DFT results

half-Heusler TiPtGe (F-43m) by RPBE => lowest Γ-point phonon frequency excluding acoustic modes (imaginary reported as negative) 185.9 cm⁻¹
orthorhombic CsB2C6 (Amm2) by r²SCAN (remark: doubtful: the k-mesh, or the interpolation on it, may be too coarse) => density of states within about 0.2 eV of the Fermi energy 0.223 states/eV per atom